First-principles data

Compound  Space group  System  Functional  Remark  E_surf [J/m2]
Ti₂InAl  P4/mmm, tetragonal  (1 1 0) facet, d_slab = 4.1 Å  r²SCAN  -  1.6
Mg4La2PtAg  Amm2  (010) surface, 4.4 Å film  HSE06  doubtful: it includes the strain energy of another functional's geometry  0.9
MgLa₂O₄  Cmce, orthorhombic  (1 1 0) facet, d_slab = 10.0 Å  PET-OMat-S (machine-learned potential)  -  1.1
HfNi₂Te₃  C2/m, monoclinic  (0 0 1) facet, d_slab = 21.3 Å  LDA  doubtful: it includes the strain energy of another functional's geometry  0.6
VMo₂B₂  P4/mbm, tetragonal  (1 0 1) facet, d_slab = 9.6 Å  PBEsol  -  3.9
AuTe₂Cl  Cm, monoclinic  (0 1 0) facet, d_slab = 6.0 Å  PBEsol  -  0.4
CuGePSe  R3m, rhombohedral  (112̄0) facet, d_slab = 9.6 Å  LDA  doubtful: it includes the strain energy of another functional's geometry  0.7
IrCo2AgAl4  R-3m  (11-20) surface, 10.4 Å film  BEEF-vdW  doubtful: it includes the strain energy of another functional's geometry  1.5
Ca₂MgO₃  Immm, orthorhombic  (0 0 1) facet, d_slab = 9.8 Å  r²SCAN  -  1.6
La₄N₂O  R3̄m, rhombohedral  (112̄0) facet, d_slab = 9.1 Å  MACE-MPA-0 (machine-learned potential)  -  0.8
Co₂NiCu  R3m, rhombohedral  (112̄0) facet, d_slab = 7.4 Å  HSE12s  doubtful: it includes the strain energy of another functional's geometry  0.9
ZrRhGe  Pnma, orthorhombic  (0 1 0) facet, d_slab = 6.0 Å  PET-MAD-S 1.6 (machine-learned potential)  doubtful: the cells may differ in a second way, such as a distortion that only some of them made, so their differences needn't come from the stated change  2.1
MgZrPdCu  F4̄3m, cubic  (1 1 0) facet, d_slab = 9.1 Å  mBEEF  doubtful: it includes the strain energy of another functional's geometry  1.4
Sc₄PdNi₃  R3̄m, rhombohedral  (101̄0) facet, d_slab = 5.2 Å  PBEsol  -  1.6
Be2Hf  P6/mmm  (11-20) surface, 15.1 Å film  PBEsol  -  2.8
CoCu₆Al  R3̄m, rhombohedral  (112̄0) facet, d_slab = 8.0 Å  SevenNet-l3i5 (machine-learned potential)  -  1.5
Cs₂TiF₄Cl₂  C2/m, monoclinic  (0 1 0) facet, d_slab = 3.4 Å  PBEsol  -  0.1
Cd₅SSeTe₃  Cm, monoclinic  (0 1 0) facet, d_slab = 6.7 Å  PBEsol  -  0.3
D022 NbAl₃  -  (1 0 0) facet, d_slab = 3.8 Å  vdW-DF-cx  doubtful: it includes the strain energy of another functional's geometry  2.4
Ba2AuO2I  R-3m  (11-20) surface, 6.5 Å film  r²SCAN  -  0.5
VCoAs  Pnma, orthorhombic  (0 0 1) facet, d_slab = 3.4 Å  PBEsol  -  2.0
Mn₂FeAs  F4̄3m, cubic  (1 1 0) facet, d_slab = 10.0 Å  PBEsol  doubtful  1.9
CoPt₃Ni₂  Cmmm, orthorhombic  (0 1 0) facet, d_slab = 5.7 Å  PET-OMat-S (machine-learned potential)  -  2.2
V₃Mo₂Rh  P4/mmm, tetragonal  (1 1 0) facet, d_slab = 8.6 Å  HSE06  doubtful: it includes the strain energy of another functional's geometry  2.9
NbCrTe₅  P2₁/m, monoclinic  (0 1 0) facet, d_slab = 7.6 Å  HSE06  doubtful: it includes the strain energy of another functional's geometry  0.6
TiNbMoZn  P4mm, tetragonal  (1 1 0) facet, d_slab = 4.6 Å  r²SCAN  -  2.1
Y₅N  R3̄m, rhombohedral  (112̄0) facet, d_slab = 6.9 Å  HSEsol  doubtful: it includes the strain energy of another functional's geometry  1.2
Zr₆CO₂  P3̄1m, trigonal  (101̄0) facet, d_slab = 14.6 Å  SevenNet-0 (machine-learned potential)  -  0.9
SrNiGe2  R-3m  (11-20) surface, 6.0 Å film  PBEsol  -  1.0
Co8Al  I4/mmm  (110) surface, 10.5 Å film  SevenNet-l3i5 (machine-learned potential)  -  2.4
Cs₂CuAuCl₆  I4/mmm, tetragonal  (1 0 0) facet, d_slab = 10.7 Å  HSE06  -  0.1
Ca₂Pb  Pnma, orthorhombic  (1 0 0) facet, d_slab = 18.4 Å  PET-OMat-S+D3(BJ) (machine-learned potential)  -  0.8